DFT results

We ran the study of adsorption in HSE06+D4 (starting from r²SCAN+rVV10's structures) on the (112) facet of tetragonal La₂YTe₄ [No. 122] and found that its ΔE_H* (HSE06+D4) is -0.88 eV. We ran the study of adsorption in HSE06+D4 (starting from r²SCAN's structures) on the (110) facet of B2 MgAu [No. 221] and found that its ΔE_H* (HSE06+D4) is 0.02 eV, its ΔE_ads(CO) at the HSE06-D4 level is -0.41 eV and its hydrogen adsorption energy minus CO adsorption energy from HSE06 with the D4 dispersion correction is 0.43 eV. When the (110) facet of half-Heusler NbRuSb is calculated with the study of adsorption in HSE06+D4 (starting from r²SCAN+rVV10's structures) (remark: at this coverage), the ΔE_H* (HSE06+D4) is -0.76 eV. We ran the study of adsorption in HSE06+D4 (starting from r²SCAN's structures) on the (0001) surface of LiNbO2 [P63/mmc] (remark: at this coverage) and found that its ΔE_H* (HSE06+D4) is 1.24 eV. We ran the study of adsorption in HSE06+D4 (starting from r²SCAN's structures) on the (130) surface of Zr3SiN [Cmcm] and found that its ΔE_H* (HSE06+D4) is -1.66 eV, its ΔE_ads(OH) at the HSE06-D4 level is -2.70 eV and its hydrogen adsorption energy minus OH adsorption energy from HSE06 with the D4 dispersion correction is 1.03 eV. We ran the study of adsorption in HSE06+D4 (starting from r²SCAN+rVV10's structures) on the (110) surface of chalcopyrite ZnGeP2 [I-42d] and found that its ΔE_H* (HSE06+D4) is -0.33 eV. We ran the study of adsorption in HSE06+D4 (starting from r²SCAN's structures) on the (11-1) surface of HgCdO2 [C2/m] (remark: at this coverage) and found that its ΔE_H* (HSE06+D4) is -0.192 eV. When the (101̄1) facet of rhombohedral Nb₃Mo₃AlSn [No. 146] is calculated with the study of adsorption in HSE06+D4 (starting from r²SCAN's structures), the ΔE_H* (HSE06+D4) is -1.24 eV, the ΔE_N* (HSE06+D4) is -2.54 eV and the HSE06+D4 adsorption energy difference (H minus N) is 1.30 eV. We ran the study of adsorption in HSE06+D4 (starting from r²SCAN's structures) on the (111) facet of cubic Zr₄Rh₂N [No. 227] and found that its ΔE_H* (HSE06+D4) is -1.30 eV. We ran the study of adsorption in HSE06+D4 (starting from r²SCAN's structures) on the (010) surface of Zr3SiO [Cmcm] and found that its ΔE_H* (HSE06+D4) is -1.12 eV. When the (010) facet of orthorhombic MgZn₃O₄ [No. 31] is calculated with the study of adsorption in HSE06+D4 (starting from r²SCAN's structures) (remark: at this coverage), the ΔE_H* (HSE06+D4) is 0.317 eV. When the (102) facet of tetragonal CuZn₂GaTe₄ [No. 121] is calculated with the study of adsorption in HSE06+D4 (starting from r²SCAN's structures) (remark: at this coverage), the ΔE_H* (HSE06+D4) is 0.67 eV. We ran the study of adsorption in HSE06+D4 (starting from r²SCAN's structures) on the (001) surface of ZrS [P4/nmm] and found that its ΔE_H* (HSE06+D4) is 0.17 eV. We ran the study of adsorption in HSE06+D4 (starting from r²SCAN+rVV10's structures) on the (100) facet of tetragonal Ag₂MgGeSe₄ [No. 82] (slab: large) (remark: at this coverage) and found that its ΔE_H* (HSE06+D4) is 0.69 eV. We ran the study of adsorption in HSE06+D4 (starting from r²SCAN's structures) on the (110) facet of tetragonal SnGeO₄ [No. 109] (remark: at this coverage) and found that its ΔE_H* (HSE06+D4) is -0.25 eV. We ran the study of adsorption in HSE06+D4 (starting from r²SCAN+rVV10's structures) on the (112̄0) facet of rhombohedral TlGe₃SbTe₅ [No. 160] (remark: at this coverage) and found that its ΔE_H* (HSE06+D4) is 0.58 eV. When the (02-21) surface of millerite (NiS) [R3m] is calculated with the study of adsorption in HSE06+D4 (starting from r²SCAN's structures), the ΔE_H* (HSE06+D4) is -0.49 eV, the ΔE_ads(CO) at the HSE06-D4 level is -1.05 eV and the hydrogen adsorption energy minus CO adsorption energy from HSE06 with the D4 dispersion correction is 0.56 eV. When the (010) facet of monoclinic Ti₅NbC₃ [No. 12] is calculated with the study of adsorption in HSE06+D4 (starting from r²SCAN's structures), the ΔE_H* (HSE06+D4) is -1.36 eV, the ΔE_N* (HSE06+D4) is -2.83 eV and the HSE06+D4 adsorption energy difference (H minus N) is 1.47 eV. We ran the study of adsorption in HSE06+D4 (starting from r²SCAN's structures) on the (111) facet of beta-MoB and found that its ΔE_H* (HSE06+D4) is -0.44 eV. We ran the study of adsorption in HSE06+D4 (starting from r²SCAN's structures) on the (0001) surface of Hf3Al3C5 [P63/mmc] and found that its ΔE_H* (HSE06+D4) is -1.12 eV. When the (010) surface of Pd6Ag2S [Cmmm] (slab: large) is calculated with the study of adsorption in HSE06+D4 (starting from r²SCAN's structures), the ΔE_H* (HSE06+D4) is -0.81 eV. When the (001) facet of orthorhombic LaNiRhIn [No. 51] is calculated with the study of adsorption in HSE06+D4 (starting from r²SCAN's structures), the ΔE_H* (HSE06+D4) is -0.24 eV, the ΔE_ads(CO) at the HSE06-D4 level is -0.41 eV and the hydrogen adsorption energy minus CO adsorption energy from HSE06 with the D4 dispersion correction is 0.17 eV. We ran the study of adsorption in HSE06+D4 (starting from r²SCAN's structures) on the (100) surface of rock-salt SrTe [Fm-3m] and found that its ΔE_H* (HSE06+D4) is 1.72 eV. When the (0001) surface of Na6In5SnSb6 [P31m] is calculated with the study of adsorption in HSE06+D4 (starting from r²SCAN's structures), the ΔE_H* (HSE06+D4) is 0.151 eV. When the (100) surface of C8F8 [I41/a] is calculated with the study of adsorption in HSE06+D4 (starting from r²SCAN+rVV10's structures), the ΔE_H* (HSE06+D4) is 0.80 eV. When the (101̄2) facet of trigonal Mg₂CdO₃ [No. 164] is calculated with the study of adsorption in HSE06+D4 (starting from r²SCAN's structures) (remark: at this coverage), the ΔE_H* (HSE06+D4) is 0.34 eV. We ran the study of adsorption in HSE06+D4 (starting from r²SCAN's structures) on the (130) facet of orthorhombic V₃GaC [No. 63] and found that its ΔE_H* (HSE06+D4) is -1.28 eV, its ΔE_Cl* (HSE06+D4) is -2.40 eV and its HSE06+D4 adsorption energy difference (H minus Cl) is 1.11 eV. We ran the study of adsorption in HSE06+D4 (starting from r²SCAN's structures) on the (010) facet of monoclinic Ag₂CdSiSe₂S₂ [No. 7] (slab: large) (remark: at this coverage) and found that its ΔE_H* (HSE06+D4) is 1.13 eV. We ran the study of adsorption in HSE06+D4 (starting from r²SCAN's structures) on the (0001) facet of rhombohedral Cu₇Au₆ [No. 166] and found that its ΔE_H* (HSE06+D4) is -0.18 eV, its ΔE_S* (HSE06+D4) is -0.96 eV and its HSE06+D4 adsorption energy difference (H minus S) is 0.78 eV. When the (211) facet of tetragonal Hf₂CuGe₂ [No. 127] is calculated with the study of adsorption in HSE06+D4 (starting from r²SCAN's structures), the ΔE_H* (HSE06+D4) is -1.171 eV, the ΔE_ads(CO) at the HSE06-D4 level is -2.22 eV and the hydrogen adsorption energy minus CO adsorption energy from HSE06 with the D4 dispersion correction is 1.05 eV. We ran the study of adsorption in HSE06+D4 (starting from r²SCAN's structures) on the (010) facet of orthorhombic Ba₂In₂O₅ and found that its ΔE_H* (HSE06+D4) is -1.146 eV. We ran the study of adsorption in HSE06+D4 (starting from r²SCAN's structures) on the (201) facet of tetragonal Nb₄O₅ [No. 137] and found that its ΔE_H* (HSE06+D4) is -1.02 eV.